First-principles data

Within r2SCAN+rVV10 with HSE06 band edges, Pm-3m YAg(110) on Cm InGa3N4(010) [wurtzite (11-20)] (remark: this method failed a lab check: a barrier's change between two metals on one substrate) is found to have an n-type Schottky barrier height of 0.26 eV and a p-type Schottky barrier height of 1.92 eV. a Ca0.6Al0.4O1.2 gate dielectric on 4H-SiC was studied in r2SCAN with hybrid band edges (remark: a learned potential made the glass; this method failed a lab check: barrier for electrons), where its electron injection barrier equals 0.16 eV. B1 NdSb(100)/cubic CoSi(100) was studied in r2SCAN+rVV10, where its interface separation energy equals 2.24 J/m^2, its shortest distance across the interface equals 2.61 Å and its Φ(NdSb) − Φ(CoSi) equals -0.64 eV. Within r2SCAN+rVV10, tetragonal YSi2(001)/cubic GaP(110) is found to have a shortest distance across the interface of 2.25 Å and an interfacial dipole of -0.30 eV. the junction between β-Al0.75In0.25GaO3 and β-AlGaO3 (substrate: β-AlGaO3(010)) was studied in a dielectric-dependent hybrid+SOC (remark: this method failed a lab check: barrier for holes), where its valence band offset E_v(β-Al0.75In0.25GaO3) − E_v(β-AlGaO3) equals 0.087 eV. Within r2SCAN+rVV10, Fm-3m LaTe(100) on R-3c MgCO3(10-14) (remark: this method failed a lab check: work of separation) is found to have an interface separation energy of 0.54 J/m^2. P-3m1 Mg3Sb2(0001) on Fd-3m Si(111) was studied in r2SCAN+rVV10, where its shortest distance across the interface equals 2.62 Å. Within dielectric-dependent PBE0, a Nd0.6Ca0.4O1.3 gate dielectric on ML MoS2 (remark: a learned potential made the glass; this method failed its lab check; 4f levels left out) is found to have a calculated band gap of the dielectric of 4.895 eV.